When the reaction Zr(NMe2)4 → Zr(NMe2)3* + NMe2* (dissociative adsorption) on clean monoclinic ZrO2(-111) (A_cell = 1.33 nm²) is calculated with r2SCAN+rVV10 (remark: other bonds change too; the saddle covers only a later part of the step), the TS bond length of the new Zr-O bond is 2.13 Å, the TS bond length of the new N-Zr bond is 2.33 Å and the saddle-point distance R(Zr···N) of the bond broken in the reaction is 2.84 Å.